| formula | space group | system | functional | remark | result |
|---|---|---|---|---|---|
| Os₂YSi₂ | I4/mmm | (100) facet, 4.1 Å thick layer | vdW-DF3-opt1 | - | electronic density of states near the Fermi level (within about 0.2 eV) 0.992 states/eV per atom |
| Ni5In | Cmmm | - | AM05 | - | electronic density of states near the Fermi level (within about 0.2 eV) 1.523 states/eV per atom; electron spin polarization in an energy window around EF -36.56 %; largest local spin magnetic moment μ_spin 0.213 Bohr magnetons |
| MgZrSb2 | P-3m1 | (10-10) surface, 7.1 Å film | MS-B86bl | - | electronic density of states near the Fermi level (within about 0.2 eV) 0.347 states/eV per atom |
| TiRuP | P-62m | (10-10) surface, 16.1 Å film | PBEsol | - | electronic density of states near the Fermi level (within about 0.2 eV) 0.783 states/eV per atom |
| Hf2Co4Ga3 | C2/m | (110) surface, 11.1 Å film | PBEsol | - | electronic density of states near the Fermi level (within about 0.2 eV) 0.626 states/eV per atom; electron spin polarization in an energy window around EF 3.04 %; largest local spin magnetic moment μ_spin 0.072 Bohr magnetons |
| Au₂Nb | P6/mmm | - | r2SCAN | - | electronic density of states near the Fermi level (within about 0.2 eV) 0.285 states/eV per atom; avg. Fermi velocity vF 6.601 10⁵ m/s |
| SrMgAg | - | (100) film, about 9 Å thick (on the ordered crystal's own axes) | PBEsol | - | electronic density of states near the Fermi level (within about 0.2 eV) 0.575 states/eV per atom |
| CuNiLaCa | Amm2 | - | HSE06 | - | electronic density of states near the Fermi level (within about 0.2 eV) 0.625 states/eV per atom; avg. Fermi velocity vF 4.227 10⁵ m/s |
| Al₂MnGe | - | (001) film, film thickness ~8 Å, plane indexed on the ordered lattice, Ga replacing the outermost Al atoms | r2SCAN | - | electronic density of states near the Fermi level (within about 0.2 eV) 0.472 states/eV per atom; electron spin polarization in an energy window around EF -20.61 %; largest local spin magnetic moment μ_spin 3.385 Bohr magnetons |
| Sc4Co2Au | - | (0001) film, about 14 Å thick (on the ordered crystal's own axes), with Zr for the outermost Sc | LDA | - | electronic density of states near the Fermi level (within about 0.2 eV) 0.687 states/eV per atom |
| CrTiC | R3m | (11-20) facet, 7.4 Å thick layer | MS-B86bl | - | electronic density of states near the Fermi level (within about 0.2 eV) 0.696 states/eV per atom |
| Sn₃ZnMg₄ | P4/mmm | - | N12 | - | electronic density of states near the Fermi level (within about 0.2 eV) 0.417 states/eV per atom |
| Cu₂Pd | I4/mmm | (001) facet, 17.8 Å thick layer | HSE06 | - | electronic density of states near the Fermi level (within about 0.2 eV) 0.210 states/eV per atom |
| HfBe₂ | P6/mmm | (11-20) facet, 11.3 Å thick layer | PBEsol | - | electronic density of states near the Fermi level (within about 0.2 eV) 0.893 states/eV per atom |
| YbAuSb | - | (10-10) film, about 8 Å thick, with Cu for the outermost Au | PBEsol | doubtful: the average over energy may be far from the value at the Fermi level itself, and can even change the other way | electronic density of states near the Fermi level (within about 0.2 eV) 2.673 states/eV per atom |
| Sn₃Pt₂Sc₃ | P-62m | (10-10) facet, 19.3 Å thick layer | WC | - | electronic density of states near the Fermi level (within about 0.2 eV) 0.505 states/eV per atom |
| Ag2Sn | - | (100) film, about 7 Å thick, with In for the outermost Sn | HSE06 | doubtful | electronic density of states near the Fermi level (within about 0.2 eV) 0.321 states/eV per atom |
| ZnCuBa₂ | R3m | (11-20) facet, 8.9 Å thick layer | r2SCAN | - | electronic density of states near the Fermi level (within about 0.2 eV) 0.944 states/eV per atom |
| Bi₂AgF₈ | C2/m | (110) facet, 10.5 Å thick layer | GAM | - | electronic density of states near the Fermi level (within about 0.2 eV) 0.309 states/eV per atom |
| Ag₅Pt | - | (10-10) film, approximately 13 Å in thickness, {11-20}-oriented with respect to the parent hexagonal axes | GAM | - | electronic density of states near the Fermi level (within about 0.2 eV) 0.273 states/eV per atom |
| AuY₅Te₄ | I4/m | - | r2SCAN+SOC | - | electronic density of states near the Fermi level (within about 0.2 eV) 0.353 states/eV per atom |
| Ti₃Hf₃Ge₂Si | P-62m | (10-10) facet, 12.1 Å thick layer | optB88-vdW | - | electronic density of states near the Fermi level (within about 0.2 eV) 0.914 states/eV per atom |
| Ru₄Y₅Ca | P4/mmm | (101) facet, 10.0 Å thick layer | rMS-RPBEl | - | electronic density of states near the Fermi level (within about 0.2 eV) 0.902 states/eV per atom |
| Ni₂Ta₂GeSi | Pmc2₁ | (010) facet, 14.1 Å thick layer | BEEF-vdW | - | electronic density of states near the Fermi level (within about 0.2 eV) 0.765 states/eV per atom |
| GaIn₃Mg₄ | P4/mmm | (110) facet, 11.3 Å thick layer | r2SCAN | doubtful | electronic density of states near the Fermi level (within about 0.2 eV) 0.495 states/eV per atom |
| Al₆Ni₅Ru | Cmmm | (010) facet, 6.1 Å thick layer | r2SCAN | - | electronic density of states near the Fermi level (within about 0.2 eV) 0.473 states/eV per atom |
| PtIrTiMg | I-4m2 | (100) facet, 4.1 Å thick layer | r2SCAN+SOC | - | electronic density of states near the Fermi level (within about 0.2 eV) 0.646 states/eV per atom |
| La2CoPtGe4 | Amm2 | (110) surface, 7.6 Å film | r2SCAN | doubtful | electronic density of states near the Fermi level (within about 0.2 eV) 0.492 states/eV per atom; electron spin polarization in an energy window around EF -4.45 %; largest local spin magnetic moment μ_spin 1.700 Bohr magnetons |
| BaCuSn | C2/m | (110) surface, 8.3 Å film | PBEsol | - | electronic density of states near the Fermi level (within about 0.2 eV) 0.772 states/eV per atom |
| Sn₄InSr | Immm | (010) facet, 14.0 Å thick layer | rVV10 | - | electronic density of states near the Fermi level (within about 0.2 eV) 0.473 states/eV per atom |
| YS | - | (001) film, thickness of about 11 Å, with substitution of the outermost Y by Lu | PBEsol+SOC | - | electronic density of states near the Fermi level (within about 0.2 eV) 0.530 states/eV per atom |
| YB₂C₂ | I4/mcm | (101) facet, 8.5 Å thick layer | optB86b-vdW | - | electronic density of states near the Fermi level (within about 0.2 eV) 0.185 states/eV per atom |